DFT results

We ran DFT-PBEsol on monoclinic TiVSiGe (Pm, no. 6) ((010) biaxial strain, ε = -1.6%) and found that its longest Ge–neighbour distance in the first coordination sphere is 2.881 Å and its ε⊥ (normal to the (010) plane) is 1.968 %.

We ran DFT-PBE on monoclinic GeSi5N8 (Pm, no. 6) (-2.25% strain applied along the [001] axis) and found that its longest Ge–neighbour distance in the first coordination sphere is 1.845 Å and its average lateral strain is 0.632 %.

We ran DFT-PBEsol on orthorhombic Si4CGe3 (Amm2, no. 38) (-3% strain applied along the [100] axis) and found that its longest Ge–neighbour distance in the first coordination sphere is 2.447 Å.

We ran DFT-PBEsol on monoclinic Na2In2GeS6 (Cc, no. 9) (+0.8% strain applied along the [001] axis) and found that its longest Ge–neighbour distance in the first coordination sphere is 2.242 Å and its average lateral strain is -0.212 %.

When monoclinic SnGeSi2O8 (P2/m, no. 10) ((001) biaxial strain, ε = +2.4%) is calculated with DFT-PBE, the longest Ge–neighbour distance in the first coordination sphere is 1.951 Å and the ε⊥ (normal to the (001) plane) is -2.400 %.

When orthorhombic Pd2GeSi (Pmn2_1, no. 31) ((001) biaxial strain, ε = -0.75%) is calculated with DFT-r2SCAN, the longest Ge–neighbour distance in the first coordination sphere is 2.838 Å and the ε⊥ (normal to the (001) plane) is 0.800 %.

When monoclinic Pd3PtGe2Si2 (Pm, no. 6) (+1% strain applied along the [100] axis) is calculated with DFT-PBEsol, the longest Ge–neighbour distance in the first coordination sphere is 2.907 Å and the average lateral strain is -0.398 %.

When monoclinic GeSi2N4 (Pm, no. 6) (-1.5% strain applied along the [100] axis) is calculated with DFT-PBEsol, the longest Ge–neighbour distance in the first coordination sphere is 1.831 Å and the average lateral strain is 0.426 %.

When monoclinic SnGeSi6 (Pm, no. 6) (+0.75% strain applied along the [010] axis) is calculated with DFT-PBEsol, the longest Ge–neighbour distance in the first coordination sphere is 2.566 Å and the average lateral strain is -0.177 %.

We ran DFT-r2SCAN on HfGe3O8 (Cmmm) and found that its longest Ge–neighbour distance in the first coordination sphere is 1.961 Å.

When monoclinic W3GeSi5 (Cm, no. 8) ((010) biaxial strain, ε = -1%) is calculated with DFT-PBEsol, the longest Ge–neighbour distance in the first coordination sphere is 2.643 Å and the ε⊥ (normal to the (010) plane) is 0.364 %.

We ran DFT-r2SCAN on Si8C5Ge3 (Cm) (-1.2% uniaxial strain along [001]) and found that its longest Ge–neighbour distance in the first coordination sphere is 2.330 Å and its average lateral strain is 0.303 %.

When monoclinic Y2GeSnO7 (Cm, no. 8) ((010) biaxial strain, ε = -0.75%) is calculated with DFT-PBE, the longest Ge–neighbour distance in the first coordination sphere is 1.820 Å and the ε⊥ (normal to the (010) plane) is 0.882 %.

We ran DFT-r2SCAN on orthorhombic ZrTi9Ge6 (Amm2, no. 38) (under 6 GPa) and found that its longest Ge–neighbour distance in the first coordination sphere is 3.049 Å and its relative change in volume ΔV/V0 is -3.912 %.

When orthorhombic Y2Re4SiGeC2 (Amm2, no. 38) ((001) biaxial strain, ε = +1.6%) is calculated with DFT-PBEsol, the longest Ge–neighbour distance in the first coordination sphere is 2.547 Å and the ε⊥ (normal to the (001) plane) is -1.339 %.

We ran DFT-PBEsol on orthorhombic ZnGeCSe (I2_12_12_1, no. 24) and found that its longest Ge–neighbour distance in the first coordination sphere is 1.961 Å.

When monoclinic GeSiN2O (Cm, no. 8) ((100) biaxial strain, ε = -2.25%) is calculated with DFT-PBEsol, the longest Ge–neighbour distance in the first coordination sphere is 1.836 Å and the ε⊥ (normal to the (100) plane) is 0.434 %.

When monoclinic NbReGe2Si2 (Cm, no. 8) ((001) biaxial strain, ε = -1%) is calculated with DFT-PBEsol, the longest Ge–neighbour distance in the first coordination sphere is 2.713 Å and the ε⊥ (normal to the (001) plane) is 0.603 %.

We ran DFT-PBEsol on Sn3Ge (C2/c) (-3.6% biaxial strain in the (001) plane) and found that its longest Ge–neighbour distance in the first coordination sphere is 3.013 Å and its ε⊥ (normal to the (001) plane) is 3.965 %.

We ran DFT-PBE on monoclinic Ge3Si5 (Pm, no. 6) (-2.4% strain applied along the [100] axis) and found that its longest Ge–neighbour distance in the first coordination sphere is 2.483 Å and its average lateral strain is 0.461 %.

We ran DFT-PBE on ScTaPb2Ge2 (C2) (+4.5% biaxial strain in the (100) plane) and found that its longest Ge–neighbour distance in the first coordination sphere is 3.155 Å and its ε⊥ (normal to the (100) plane) is -3.017 %.

We ran DFT-PBE on monoclinic ZrSn2GeSi2N8 (Pm, no. 6) (-1.5% strain applied along the [001] axis) and found that its longest Ge–neighbour distance in the first coordination sphere is 1.907 Å and its average lateral strain is 0.450 %.

We ran DFT-r2SCAN on monoclinic Ge8S3Se5 (C2/m, no. 12) (under 1 GPa) and found that its longest Ge–neighbour distance in the first coordination sphere is 2.792 Å and its relative change in volume ΔV/V0 is -1.546 %.

When orthorhombic GeSi4C (Imm2, no. 44) is calculated with DFT (LDA), the longest Ge–neighbour distance in the first coordination sphere is 2.323 Å.

We ran DFT-PBE on PbGe5 (C2/m) (-1.5% uniaxial strain along [100]) and found that its longest Ge–neighbour distance in the first coordination sphere is 2.717 Å and its average lateral strain is 0.375 %.

We ran DFT-PBEsol on monoclinic PbGeCSi (Pm, no. 6) ((001) biaxial strain, ε = +1%) and found that its longest Ge–neighbour distance in the first coordination sphere is 2.500 Å and its ε⊥ (normal to the (001) plane) is -0.311 %.

When SnGeSc2Sb2S8 (C222) (+4.5% biaxial strain in the (001) plane) is calculated with DFT-PBEsol, the longest Ge–neighbour distance in the first coordination sphere is 3.042 Å and the ε⊥ (normal to the (001) plane) is -3.555 %.

When triclinic SnGeSi4 (P-1, no. 2) (-0.5% strain applied along the [010] axis) is calculated with DFT-PBEsol, the longest Ge–neighbour distance in the first coordination sphere is 2.634 Å and the average lateral strain is 0.114 %.

We ran rev-vdW-DF2 on monoclinic Ge4S2SeTe (Pm, no. 6) ((001) biaxial strain, ε = -1%) and found that its longest Ge–neighbour distance in the first coordination sphere is 2.625 Å and its ε⊥ (normal to the (001) plane) is 0.445 %.

When monoclinic Pt3Ge (C2/m, no. 12) (under 12 GPa) is calculated with DFT-PBEsol, the longest Ge–neighbour distance in the first coordination sphere is 2.565 Å and the relative change in volume ΔV/V0 is -4.465 %.

We ran DFT-r2SCAN on orthorhombic SnGe (Imm2, no. 44) (-1% strain applied along the [010] axis) and found that its longest Ge–neighbour distance in the first coordination sphere is 2.651 Å and its average lateral strain is 0.229 %.

When orthorhombic Ge7Si (Cmm2, no. 35) ((001) biaxial strain, ε = +1%) is calculated with DFT-r2SCAN, the longest Ge–neighbour distance in the first coordination sphere is 2.492 Å and the ε⊥ (normal to the (001) plane) is -0.363 %.